formula & theory & remark & thermochemical threshold energy at 0 K [eV] \\
\hline
appearance of Br⁺ from gaseous TeOBr$_2$ under electron impact (co-products: TeOBr + 2 e⁻) & r²SCAN-D4//ωB97X-D3(BJ) & not checked against measurements & 13.96 \\
the gas-phase dissociative ionization e⁻ + GaMe2(CF3) → GaMe2⁺ + CF3 + 2 e⁻ & r²SCAN-D4//ωB97X-D3(BJ) & not checked against measurements & 9.05 \\